DFT results

* Zr2TiCo3Cu6 (Fmmm), biaxial ε∥ = +1.6%, (001) plane: r2SCAN+rVV10 volume 13.0 Å³ per atom
* Mo2Al3 (I4/mmm), -1.2% biaxial strain in the (001) plane: hybrid DFT (HSE06) volume 15.0 Å³ per atom
* CeCoNiSb2 (P4/nmm): DFT (r2SCAN) volume 19.1 Å³ per atom
* NbRu4Mo (C2/m): MACE-MPA-0 (machine-learned potential) volume 15.1 Å³ per atom